DFT results

WTiO4 in Cmmm, (010) surface, 13.7 Å film | PBEsol | average DOS within approximately ±0.2 eV of the Fermi level 0.622 states/eV per atom